| compound | symmetry | case | theory | average volume per atom [Å³ per atom] |
|---|---|---|---|---|
| Rb3(OH)3·2H2O | P1, No. 1 | - | r2SCAN+rVV10 | 12 |
| potassium cadmium chromium fluoride KCdCrF5 | Pmmm, No. 47 | - | r2SCAN+U | 19 |
| Hg4AgO4I | Cc, No. 9 | - | r2SCAN+rVV10 | 20 |
| lanthanum manganese nitride La3MnN3 | Cmcm, No. 63 | - | DFT-r2SCAN | 18 |
| silver cobalt chromium selenide AgCo3CrSe5 | R3m, No. 160 | - | DFT-r2SCAN | 21 |
| CrV2N3 | R-3m | no spin | DFT-PBE | 8 |
| Eu3BiN | Pm-3m | - | DFT-PBE | 26 |
| Rb2SiBrF5 | I4mm, No. 107 | - | r2SCAN+rVV10 | 19 |